[DFT-PBEsol] GaAlO3 (space group Cm), Sn substituting for Ga (6-fold site), 25% Sn: cell length a = 12.33 Å, unit-cell edge length b = 3.047 Å, c = 5.805 Å, average of the 6 shortest interatomic distances from the doping site = 2.159 Å, relative change in mean atomic volume = 6.082 %
[DFT-PBEsol] YScIn2N4 (space group Pmm2, #25): cell length a = 3.319 Å, unit-cell edge length b = 4.695 Å, c = 6.503 Å, calculated density = 6.875 g cm⁻³, nearest-neighbor distance averaged over all atoms = 2.294 Å, mean In–neighbor distance (6 nearest neighbors) = 2.343 Å
[PBE+D3(BJ)] HfZrS3Se (space group P3m1, #156): cell length a = 3.644 Å, c = 23.28 Å
[DFT-PBEsol] AuInTe2 (space group P3m1, #156): cell length a = 4.543 Å, c = 7.350 Å